According to DFT-HSE06, As substituting for P (site 3 of 5) in AlGa₃InP₅ in Imm2, #44 (20% As) has a lattice parameter a of 3.957 angstrom, a b-axis lattice constant of 3.947 angstrom, a lattice parameter c of 28.05 angstrom, a ⟨d⟩ from the doped site to its 4 NNs of 2.510 angstrom and a relative change in volume per atom of 2.234 %. According to DFT-HSE06, a neutral Hf vacancy in HfZr2N in Immm (36-atom cell) has an electronic DOS in a window of about ±0.4 eV centered on the Fermi energy of 0.474 states/eV per atom. According to optB86b-vdW, Be2Zn4SSe5 in P3m1 has a calculated maximum gap around the Fermi energy of 1.675 eV and a calculated ε(lowest unoccupied) − ε(highest occupied) of 1.675 eV. At the DFT-PBEsol level, a (100)-oriented Cu₂SiTe₃ surface in Imm2, #44 (6.3 Å film) shows an electronic DOS in a window of about ±0.2 eV centered on the Fermi energy of 0.841 states/eV per atom. According to DFT-HSE06, a (001)-oriented Hf₂N surface in Pnnm, #58 (4.8 Å film) has an electronic DOS in a window of about ±0.2 eV centered on the Fermi energy of 0.661 states/eV per atom. At the MS-B86bl level, TiW₇ in Im-3m, #229 shows an electronic DOS in a window of about ±0.4 eV centered on the Fermi energy of 0.441 states/eV per atom. According to DFT-r2SCAN, Fe substituting for In in InP (1 in 16) has a lattice parameter a of 5.875 angstrom, a ⟨d⟩ from the doped site to its 4 NNs of 2.369 angstrom and a relative change in volume per atom of -1.627 %. According to SOGGA, a (100)-oriented GeHfTe surface in P4/nmm, #129 (3.8 Å film) has an electronic DOS in a window of about ±0.2 eV centered on the Fermi energy of 0.748 states/eV per atom. According to DFT-r2SCAN, Cd substituting for Na in I₆LaNaTl₂ in R3, #146 (1 in 4) (remark: doubtful: a missing or small moment may come from starting with too little spin, or none) has an energy of substitution of 2.9 eV. According to DFT-PBEsol, N substituting for O (site 2 of 3) in BaO₆V₂ in C2/m, #12 (1 in 36) has a lattice parameter a of 11.77 angstrom, a b-axis lattice constant of 3.743 angstrom, a lattice parameter c of 7.441 angstrom, a ⟨d⟩ from the doped site to its 3 NNs of 1.970 angstrom and a relative change in volume per atom of 0.281 %. According to PBEsol+DMFT, a neutral vacant Ge site in FeGeNi₆ in P4/mmm, #123 (32-atom cell) has a max. long-lived d moment (PM state) of 2.595 μ_B and a largest instantaneous d-shell magnetic moment of 2.803 μ_B. According to DFT-PBEsol, a (100)-oriented AgCu₉ surface in Cmmm, #65 (5.5 Å film) has an electronic DOS in a window of about ±0.2 eV centered on the Fermi energy of 0.340 states/eV per atom. According to rVV10, a 2D sheet of Pt₃Se₁₀Ti₂ in C2/m, #12 (1 layer) has an energy of cleavage of 0.5 J/m2. At the DFT-PBEsol level, B₆CLi in Amm2, #38 shows a formation enthalpy of -0.3 eV/atom. At the r2SCAN+SOC level, ZrNiAuAl in P-6m2 shows an electronic DOS in a window of about ±0.4 eV centered on the Fermi energy of 0.420 states/eV per atom. According to AM05, As₃Ga₆P₂Sb in Pmm2, #25 has a calculated electronic band gap of 0.3 eV.